r²SCAN+rVV10 gives Ca3HfZr2Sb6 (Cm) (remark: doubtful: it includes the strain energy of another functional's geometry) a ΔH_mix relative to CaZrSb2 (R3m) and CaHfSb2 (R3m) of 0.181 meV per atom.